Calculated properties

substitutional magnesium on an tungsten site in a-W$_{39}$Si$_{23}$N$_{38}$, avg. over sites; r²SCAN (remark: not checked against measurements; a learned potential made the glass; only 2 sites gave a value; sites were chosen for an easy hop of the host's atom); activation energy of the vacancy hop relative to W's own (barrier difference less binding): -0.80 eV